Simulation summary

1. Ca$_2$SiO$_4$ (space group C2/c), (0 1 0) surface, 11.0 Å thick: HSE06 electron affinity 2.25 eV
2. Cd3ZnSSe3 (space group Amm2), Sb substituting for Zn, 1 in 4: SevenNet-0 (machine-learned potential) substitution energy 1.33 eV
3. CeRuAsO (space group P4/nmm): MACE-MPA-0 (machine-learned potential) volume 16.8 Å³/atom
4. InAlTe$_3$ (space group P2$_1$/c), (0 1 0) surface, 4.1 Å thick: r2SCAN electron affinity 3.57 eV
5. tetradymite-type Bi2Te2Se (space group R-3m), Cd substituting for Bi, 1 in 14: HSE06+D3(BJ) calculated gap between filled and empty levels 0.000 eV
6. ordered BaVNiAs$_{1.5}$P$_{0.5}$ (space group C2): r2SCAN volume 20.8 Å³/atom
7. ordered Hf$_{0.5}$Ti$_{0.5}$GeO$_4$ (space group Pmmm), S at the O position (next to 1 Ge and 2 Ti), 3.12% S substitution: HSE06 lattice constant a 2.983 Å, lattice constant b 6.560 Å, lattice constant c 6.530 Å, mean distance from the doped site to its 3 nearest neighbours 2.238 Å, change in volume per atom 2.405 %
8. ordered CaPb$_2$Se$_{1.5}$S$_{1.5}$ (space group Pmmm): r2SCAN volume 27.2 Å³/atom
9. Fe$_3$Co$_2$Ni$_7$ (space group C2): r2SCAN calculated band gap 0.00 eV
10. 3R-CuGaO$_2$, Rh at the Cu position, 14.3% Rh substitution: LDA+U (remark: doubtful) net spin moment of the cell 0.128 μB, largest spin moment on one atom 0.117 μB
11. Ni$_5$B$_3$ (space group Fmmm), Zn at the Ni position (4-fold site), on 1 of 20 sublattice sites: PBEsol density of states within about 0.4 eV of the Fermi level 0.493 states/eV per atom
12. ordered TiMo$_{0.5}$W$_{0.5}$Ag$_3$Al$_3$ (space group Fmmm): r2SCAN (remark: doubtful: it includes the strain energy of another functional's geometry) energy of formation 0.17 eV/atom
13. Ti$_2$RuNi$_2$Al$_5$ (space group P4/mmm), (1 1 0) surface, 4.1 Å thick: PBEsol density of states within about 0.2 eV of the Fermi level 0.775 states/eV per atom, spin polarisation near the Fermi level -2.86 %, largest spin moment on one atom 0.654 μB
14. ordered MgSe$_{0.5}$Te$_{0.5}$ (space group R-3m), (10-10) surface, 10.4 Å thick: sX-LDA calculated smallest direct gap 0.605 eV
15. Ta$_2$Ni$_5$ (space group Ibam), (0 1 0) surface, 10.9 Å thick: MS0 density of states within about 0.2 eV of the Fermi level 0.919 states/eV per atom
16. ordered In$_{0.25}$Al$_{0.75}$P$_{0.5}$As$_{0.5}$ (space group Pm), neutral interstitial P, supercell size: 32 atoms: r2SCAN largest shift of a host atom 1.083 Å